Calculated properties

r²SCAN on a learned potential's geometries run on additional S atom in a-Ta36Si14N50, mean of the model structures (remark: a learned potential made the glass; too high, as those sites weren't relaxed in DFT) finished: median relative site energy vs. the most stable site, other sites only = 3.73 eV